Simulation summary

According to DFT (PBEsol), the (100) orthorhombic W2Ti surface (#69) (7.8 Å film) has a mean NN distance of 2.586 Å, a slab thickness between the outermost nuclei of 6.281 Å and a minimum distance between any two atoms of 2.483 Å.
At the DFT (PBE) level, the (11-20) hexagonal CuSrP surface (#194) (8.3 Å film) shows a mean NN distance of 2.523 Å, a slab thickness between the outermost nuclei of 6.263 Å and a minimum distance between any two atoms of 2.248 Å.
According to DFT (PBEsol), the (100) surface of FeVSi2 (P21) (9.1 Å film) (remark: doubtful) has a mean NN distance of 2.312 Å, a slab thickness between the outermost nuclei of 7.670 Å and a minimum distance between any two atoms of 2.200 Å.
According to r2SCAN meta-GGA, the (0001) magnesium metasilicate ilmenite surface (13.7 Å film) has a mean NN distance of 1.806 Å, a slab thickness between the outermost nuclei of 11.94 Å and a minimum distance between any two atoms of 1.742 Å.
According to DFT-LDA, a (110) film of BP (about 8 Å thick, with As for the outermost P) has a mean NN distance of 1.917 Å, a height difference Δz between the highest and lowest atoms of 6.949 Å and a distance from a substituted site to the nearest host atom in the film of 1.976 Å.
At the DFT (PBE) level, the (11-20) rhombohedral InGaAsBi surface (#160) (4.5 Å film) shows a mean NN distance of 2.579 Å, a slab thickness between the outermost nuclei of 3.060 Å and a minimum distance between any two atoms of 2.475 Å.
According to DFT (PBEsol), the (110) orthorhombic ordered Sn0.5Ge0.5S0.5Se0.5 surface (#26) (8.8 Å film) has a mean NN distance of 2.486 Å, a slab thickness between the outermost nuclei of 7.209 Å and a minimum distance between any two atoms of 2.297 Å.
According to DFT (PBEsol), the (001) surface of ZrVP (Pnma) (3.9 Å film) has a mean NN distance of 2.464 Å, a slab thickness between the outermost nuclei of 2.496 Å and a minimum distance between any two atoms of 2.382 Å.
At the DFT (PBEsol) level, the (001) cubic scandium dodecaboride surface (#225) (3.7 Å film) shows a mean NN distance of 1.732 Å, a slab thickness between the outermost nuclei of 2.474 Å and a minimum distance between any two atoms of 1.643 Å.
At the DFT-LDA level, the (11-20) surface of Tl2VCS (P-6m2) (6.8 Å film) shows a mean NN distance of 2.341 Å, a slab thickness between the outermost nuclei of 6.149 Å and a minimum distance between any two atoms of 1.774 Å.
According to DFT (PBE), the (010) orthorhombic NbHfO4 surface (#59) (7.2 Å film) has a mean NN distance of 2.010 Å, a slab thickness between the outermost nuclei of 5.743 Å and a minimum distance between any two atoms of 1.968 Å.
According to DFT (PBE), the (110) cubic MgCaGe surface (#216) (19.2 Å film) has a mean NN distance of 2.887 Å, a slab thickness between the outermost nuclei of 17.18 Å and a minimum distance between any two atoms of 2.785 Å.
According to DFT (PBEsol), the (010) surface of IrPtSi2 (P21/m) (5.3 Å film) has a mean NN distance of 2.352 Å, a slab thickness between the outermost nuclei of 3.423 Å and a minimum distance between any two atoms of 2.316 Å.
According to DFT-LDA, a (100) film of PtZnAl4 (about 9 Å thick, with Ga for the outermost Al) has a mean NN distance of 2.507 Å, a height difference Δz between the highest and lowest atoms of 7.317 Å and a distance from a substituted site to the nearest host atom in the film of 2.488 Å.
At the DFT (PBE) level, the (010) monoclinic SnGe2STe2 surface (#8) (6.3 Å film) shows a mean NN distance of 2.630 Å, a slab thickness between the outermost nuclei of 4.317 Å and a minimum distance between any two atoms of 2.198 Å.
At the DFT (PBE) level, the (11-20) trigonal LuLa3O6 surface (#156) (5.8 Å film) shows a mean NN distance of 2.211 Å, a slab thickness between the outermost nuclei of 4.460 Å and a minimum distance between any two atoms of 2.010 Å.